DFT results

DFT (PBEsol) run on Hf2GaN [R-3m], (11-20) surface, 9.5 Å film finished: surface energy γ = 2.11 J/m^2